Simulation summary

Crystal; Symmetry; Functional; Result
Bi2OS2; P4/nmm; HSE06+D3; cell volume per atom 20.8 Å³/atom
Mg4HgZn3Te8; P-4; r2SCAN+rVV10; "modulus of elasticity in shear 16 GPa; elastic modulus 43 GPa"